DFT results

(HI)(I2) [P-1], (001) facet; r²SCAN+rVV10; VBM depth below vacuum: 6.2 eV
(11-20)-oriented Cd3Se2S surface [P3m1]; r²SCAN+rVV10; VBM depth below vacuum: 6.0 eV
(110)-oriented orthorhombic CsH2AsO4 surface; r²SCAN+rVV10; VBM depth below vacuum: 6.6 eV
stibnite (Sb2S3), (100) facet; r²SCAN+rVV10; VBM depth below vacuum: 5.7 eV